Computed values

In-Zn-O in the amorphous phase (In:Zn at. ratio 1:5), Zn atom (bonded to 4 O; 2.50 Å from the defect) at interstitial H (charge -1; as a hydroxyl; nearest metals Zn at 2.3 Å, Zn at 2.5 Å, Zn at 2.5 Å, Zn at 2.5 Å and In at 2.8 Å) by HSE06 on r²SCAN geometries (remark: such values missed their lab check; a learned potential made the glass; it may ionize in a larger cell; metals trap two of the electrons, and in HSE06 such forms are almost never as stable as charge +1; includes a lasting rearrangement of the glass; the sign means little, as η is near 1) => zinc-67 quadrupolar coupling C_Q 21.8 MHz
reaction Ti(CH3)Cl3(g) + 7/2 [AlH(CH3)2]2(g) → TiAl(s) + 3 Al(CH3)3(g) + 3 Al(CH3)2Cl(g) + 7/2 H2(g) by ωB97M-V with measured sublimation enthalpies and rev-vdW-DF2's formation energy of the solid (remark: this method missed its lab check) => reaction enthalpy ΔH at T = 298 K 0.31 eV
ZrC (Fm3̄m, No. 225), vacancy-mediated migration of Cr, Zr-site substitutional–vacancy pair, vacancy also on the Zr site by optB86b-vdW on r²SCAN geometries (remark: not checked against measurements) => binding energy of the solute–vacancy pair (positive values mean binding) 1.56 eV
GaAs(001)-β2(2×4), clean, reaction 2 Sb (top layer) → Sb2(g) + a dimer vacancy (desorption of a group V dimer) at the two atoms of one dimer (bare Sb and bare Sb), dimer in the top layer, surface cell of 2.55 nm² by r²SCAN+rVV10 => ZPE correction to the reaction energy, with separated products as the final state -0.03 eV
aqueous conversion of [Pb(C6H4O7)(H2O)]²⁻ (distorted seesaw, singlet, ligand bound by 1 alcohol O and 2 carboxyl O) to [Pb(C6H4O7)]²⁻ (trigonal pyramidal, singlet, ligand bound by 1 alcohol O and 2 carboxyl O), balanced by liquid water; ligand, in any protonation state: citrate by ωB97M-V/SMD//B3LYP-D4 with no outer waters (remark: not checked against measurements) => standard Gibbs energy difference (products − reactants) at 25 °C -2.3 kJ/mol
3C-SiC (F4̄3m, No. 216), Au-on-Si substitution (Au_Si), 3C polytype, charge +1, spin 1, about C1 symmetry by DD-PBE0 on HSE06 geometries (remark: the ground state is unsure) => N↑ − N↓ summed over all Au atoms 0.36 electrons, N↑ − N↓ summed over all C atoms 1.46 electrons, N↑ − N↓ summed over all Si atoms 0.18 electrons
AlN with dual cation substitution by In (8.33%) and Lu (8.33%) in the layered-hexagonal (h-BN-type) phase, layers held planar, σ = 0, single SQS configuration, Al₄₀In₄Lu₄N₄₈ by LDA (remark: not checked against measurements) => ΔE vs. wurtzite (B4) 216.1 meV per formula unit
gas-phase reaction of ScCl₃ with CH₃C(O)OH to form Sc(CH₃C(O)O)Cl₂ by proton transfer and HCl elimination by transition-state theory with Eckart tunneling on ωB97M-V//ωB97X-D3(BJ) (remark: this method missed its lab check on rates; in ωB97M-V at 300 °C it's limited by collisions, so only an upper bound; overstated, as the saddle lies below the reactants) => log10 of the high-pressure-limit rate constant (cm³ molecule⁻¹ s⁻¹) at 100 °C -9.5, log10 of the high-pressure-limit rate constant (cm³ molecule⁻¹ s⁻¹) at 200 °C -9.4, log10 of the high-pressure-limit rate constant (cm³ molecule⁻¹ s⁻¹) at 300 °C -9.4, log10 of the high-pressure-limit rate constant (cm³ molecule⁻¹ s⁻¹) at 400 °C -9.4
monoclinic ZrO2 (P21/c), Ta on Zr's site next to interstitial O, charge 0, spin 1/2, about C1 symmetry, nucleus: Zr with 8 O at 2.08 to 2.36 Å, 2.11 Å from the atom with the most spin by PBEsol on HSE06 geometries (remark: this charge is never the stable one; the isotropic part is numerically unsure by about 3 MHz; the isotropic part lacks core polarization) => isotropic component of the ⁹¹Zr hyperfine tensor 13.1 MHz
α-quartz SiO₂ (P3₂21, No. 154), pair made of a S-on-O substitution and a Cu interstitial (S_O–Cuᵢ), charge 0, spin 1/2, about C1 symmetry, nucleus: O with 2 Si at 1.61 to 1.66 Å, 2.86 Å from the atom with the most spin by r²SCAN on HSE06 geometries (remark: this charge is never the stable one) => ¹⁷O quadrupole coupling constant -4.11 MHz, local spin population from Voronoi analysis 0.109 electrons
Cu (Fm3̄m, No. 225), ordered alloy with P substituting for 1 of 16 Cu atoms, charge-neutral Cu₁₅P supercell (Im-3m) under uniaxial tensile stress along [110] by RPBE (remark: not checked against measurements; earlier instabilities weren't tested) => ideal tensile strength σ_ideal at the first Cauchy stress maximum 3.65 GPa, ε_eng at peak tensile stress 7.5 %, Δσ_ideal/σ_ideal(pure host) -17.5 %
hydroxylated rutile SnO₂(110) with terminal OH at 4.7 nm⁻² and bridging OH at 4.7 nm⁻², reaction O-H* + ZnMe2 → O-ZnMe* + CH4 (first ligand exchange), 1.29 nm² surface cell by r²SCAN+rVV10 (remark: this method missed its lab check on barriers; sensitive to the slab's thickness) => activation energy from the adsorbed state 0.37 eV, E_TS relative to separated reactants -0.14 eV, E_a,rev (from adsorbed products) 1.71 eV, overall activation energy, largest rise from any state to a later one, with desorption included 0.37 eV
Al₀.₂₅Ga₀.₇₅N/GaN(0001) with the Al₀.₂₅Ga₀.₇₅N coherently strained to the substrate, N atom (bonded to 3 Ga at 1.86 to 2.02 Å and 1 Al at 1.91 Å; 3.2 Å from the defect's centre; 6.0 Å into the Al0.25Ga0.75N from the interface at the Ga face (0001) of GaN) at an N vacancy (charge +3; 6.1 Å into the Al0.25Ga0.75N from the interface at the Ga face (0001) of GaN) in a stack by HSE06 (remark: one small model of the interface; the alloy is an ordered stand-in) => ground-state intrinsic atomic orbital charge q_IAO of N -0.89 e
SrTiO₃ glass, reaction Sr-O + HCl → Sr-Cl + H-O of one molecule with one Sr-O bond, for cleavage of one typical Sr–O bond of length 2.59 Å, Sr center bound to 7 O, departing O bound to 1 Ti and 3 Sr, angles at O of 89°, 97° and 110° to the bond by rev-vdW-DF2 on r²SCAN+rVV10 geometries (remark: the same calculation in r2SCAN+rVV10 missed its lab check on reaction energies; a learned potential made the glass; other bonds change too; the search is unsure in glasses with a metal; the molecule falls apart with no barrier; includes a lasting rearrangement of the glass) => energy of reaction from the separated gas molecule and glass, negative when energetically favored -0.12 eV
clean Mo(110) surface, loss peak (mostly the Si-H stretch of SiH bonded to four Mo) in the infrared difference spectrum (after less before, reacting groups only, field normal to the surface, 20 cm-1 line width) of the step SiH2* → SiH* + H* (earlier: SiH4 dissociates at its bond to H, then the fragment gives H to the face), cell area 1.1 nm² by r²SCAN+rVV10 (remark: such values missed their lab check in r2SCAN+rVV10; the product may have lower forms) => harmonic frequency 2182 cm^-1
Al-doped monoclinic ZrO₂ (P21/c) with Al on 12.5% of cation sites and charge-compensating vacancies on 3.12% of O sites, Zr₂₈Al₄O₆₂ SQS supercell, one configuration, matched to the polar phase's (001) plane at 0% biaxial strain, own lowest-energy orientation by r²SCAN+rVV10 => average Bader charge of Al 2.60 e, average Bader charge of Zr 2.67 e, average Bader charge of O -1.37 e
the reaction Ir(hfac)(CO)2* → Ir(CO)2* + hfac* on Ir(111) precovered with 7.4 Si per nm², 1.61 nm² cell, hfac: hexafluoroacetylacetonate by r²SCAN+rVV10//rev-vdW-DF2 (remark: the same calculation in rev-vdW-DF2 missed its lab check on clean surfaces' barriers; only an estimate, as no saddle converged; the clean surface's value is doubtful) => transition-state destabilization relative to the clean surface, both energies referenced to the gas (positive = less stable) -0.20 eV
Ga-Zn-O in the amorphous phase (Ga:Zn at. ratio 1:1), Ga atom (bonded to 4 O; 2.20 Å from the defect) at an O vacancy (charge +2; the missing O was bonded to 2 Ga and 1 Zn; nearest metals Ga at 2.0 Å, Ga at 2.1 Å, Zn at 2.1 Å, Ga at 2.2 Å and Ga at 3.2 Å) by HSE06 on r²SCAN geometries (remark: such values missed their lab check; a learned potential made the glass; includes a lasting rearrangement of the glass) => nuclear quadrupole coupling constant C_Q of ⁷¹Ga -22.1 MHz
amorphous mixed oxide of indium, gallium and zinc in the atomic proportions 2:1:1, O atom (bonded to 1 In and 2 Ga; 2.80 Å from the defect) at an O vacancy with one H 3.1 Å away (charge -1; as H on metal; the missing O was bonded to 1 Ga and 2 Zn; the metals nearest to the vacant site are Zn at 1.6 Å, Ga at 1.6 Å, Zn at 2.2 Å, Zn at 2.6 Å and In at 3.3 Å) by LAK on r²SCAN geometries (remark: such values missed their lab check; a learned potential made the glass; the structure isn't a minimum in HSE06; it may ionize in a larger cell; metals trap two of the electrons, and in HSE06 such forms are almost never as stable as charge +1) => ¹⁷O quadrupole coupling constant (C_Q) 4.90 MHz
α-Al2O3 (R-3c), La on Al's site next to Y on Al's site, charge +1, spin 1/2, about C1 symmetry, nucleus: O with 3 Al at 1.87 to 1.97 Å, 1 O at 2.12 Å and 1 Y at 2.51 Å, with the most spin by HSE06 => ¹⁷O isotropic hyperfine coupling constant -61.9 MHz, ¹⁷O dipolar hyperfine coupling T (A∥ = a_iso + 2T) -78.0 MHz, ¹⁷O quadrupole coupling constant -7.35 MHz, asymmetry parameter of the electric-field-gradient (EFG) tensor 0.40, local spin population from Voronoi analysis 0.474 electrons, s-orbital spin population in the atom's PAW sphere 0.011 electrons
Si(100)(2×1) with two F atoms per dimer (one on each Si), etch step F2(g) → F (on a further Si) + F (on the site's own Sn and its neighbour Si), with the surface's Sn-Si parted (the first reaction of F2 near the Sn-Si back bond of (*Si)2(*SiF)SnF; Sn in place of the reacting Si atom), 1.18 nm² surface cell by HSE06-D3(BJ)//r²SCAN+rVV10 (remark: its k-points omit Γ, so the gap may be too wide) => computed E_g of the thin slab before reaction, surface states included 1.83 eV, slab valence band maximum (VBM) including surface states, relative to vacuum, before reaction -7.21 eV, E_LUMO − E_vac of the slab before reaction -5.38 eV, computed energy gap E_g of the thin slab with its surface states after reaction, before product desorption 1.51 eV
β-Si3N4(0001) with 6.0 NH2 and 6.0 NH per nm², band of the symmetric N-H stretch of weakly hydrogen-bonded NH2 bonded to Si (one mode per cell) at the reacting site after the step N-H* + N-HfCl3* → (N)2HfCl2* + HCl (earlier: HfCl4 binds at N-H and loses Cl as HCl), 1.5 nm² cell by PBEsol (remark: such values missed their lab check in r2SCAN+rVV10; another conformer than in r2SCAN+rVV10; the product may have lower forms) => harmonic frequency 3463 cm^-1
the transition state of the gas-phase ligand exchange Rh(hfac)(CO)2 + SiH(CH3)3 → RhH(CO)2 + Si(CH3)3(OC(CF3)(CHC(CF3)(O))), singlet path; hfac: hexafluoroacetylacetonate by ωB97X-D3(BJ) => imaginary frequency ν‡ (absolute value) 148 cm^-1, length of the additional Rh-Si bond between the two reactants 2.87 Å, Mayer bond order of the additional Rh–Si bond between the two reactants 0.20, sum of Hirshfeld charges on the atoms of the first reactant -0.05 e
Y₂Si₂O₇ glass, one Ne atom, at the minimum-energy site of one simulation cell, centre 2.5 Å from the closest atom of the guest-free glass, closest contact Ne···O = 2.56 Å by PBE0-D3(BJ) on r²SCAN+rVV10 geometries (remark: not checked against measurements; a learned potential made the glass) => incorporation energy E_inc (free-gas reference, negative means bound) 0.20 eV
gas-phase dissociative ionization e⁻ + Co(acac)(CO) → Co(CO) + acac⁺ (rearranged) + 2 e⁻, acac: acetylacetonato by ωB97M-V//ωB97X-D3(BJ) (remark: not checked against measurements; spin-contaminated) => 0 K thermochemical threshold energy 12.79 eV
bare (101) surface of anatase TiO₂, O atom (bonded to C, and to Ti of the surface) of intact adsorbed EtCOOH, adsorbate coverage of 0.86 per nm² by r²SCAN on r²SCAN+rVV10 geometries => atoms-in-molecules (AIM) charge on O in the ground state -1.26 e, q_Bader(O) with the core hole (hole charge included) -0.73 e, gain in QTAIM electron population of the adsorbate due to the core hole (exaggerates the charge transfer) 0.16
1,3-cyclohexadiene on Rh(111) at a precoverage of 3.0×10¹⁴ CH₂CHCH₂ cm⁻², 1.01 nm² cell, chd: 1,3-cyclohexadiene by RPBE//rev-vdW-DF2 (remark: the same calculation in rev-vdW-DF2 missed its lab check on clean surfaces; the layer rearranges into a higher form than its reference, and a lower one may exist) => E_ads (negative if bound) 1.37 eV, change in adsorption energy relative to the clean surface (positive = weaker binding) 2.07 eV
Ge(110):F (1 F per top Ge), etch step (*Ge)(*GeF)GeF2 + HCl(g) → (*Ge)GeClF2 + *GeHF (HCl breaking the Ge-Ge chain bond; once the site has reacted with 1 F2), 1.36 nm² surface cell by HSE06-D3(BJ)//r²SCAN+rVV10 with a ωB97M-V cluster correction (remark: not checked against measurements) => energy change on adsorption of the intact reactant (negative if bound) -0.37 eV, energy change on forming the product from the separated reactants -0.34 eV
antiparallel GaSe-type InS/SnSe₂ heterobilayer (InS on top) in AbC/AccA stacking, stacking listed bottom to top, anions in uppercase, layers strained to a common in-plane lattice constant by r²SCAN+rVV10 (remark: not checked against measurements) => interlayer gap Δz between the interfacial atomic planes 3.112 Å, potential step (top vacuum minus bottom vacuum) 4.1 mV, interlayer shear mode frequency in the rigid-layer approximation 14.3 cm^-1, LB mode frequency (rigid-layer approximation) 26.5 cm^-1, areal density of electrons transferred from the bottom to the top layer -0.55 ×10¹² cm⁻²
unsupported (110) thin film of fluorite-structured CeO₂ (Fm-3m) with 8 cation layers, each surface carrying 2 added NH₃ per 42 Å² by r²SCAN+rVV10 (remark: not checked against measurements) => surface stress along the 5.43 Å cell edge (tensile positive) -0.32 N/m, surface stress f_⊥ (perpendicular to the 5.43 Å cell edge, positive for tension) 2.37 N/m, magnitude of the shear component of the surface stress along the 5.43 Å axis 0.00 N/m
monoclinic HfO₂ (P2₁/c, No. 14), pair made of a F-on-O substitution and an Y-on-Hf substitution (F_O–Y_Hf), charge +1, spin 1/2, on the O site with 3 Hf at a mean 2.08 Å, about C1 symmetry, nucleus: O with 3 Hf at 2.04 to 2.16 Å, 2.83 Å from the atom with the most spin by r²SCAN on HSE06 geometries (remark: the sign means little, as η is near 1) => ¹⁷O quadrupole coupling constant -1.08 MHz
HfO₂:Mg,Mo (6.25 and 6.25 cat%, respectively) in the monoclinic P21/c phase, σ = 0, single SQS configuration, Hf₂₈Mg₂Mo₂O₆₄ by r²SCAN+rVV10 (remark: not checked against measurements) => direction-averaged optical permittivity 4.81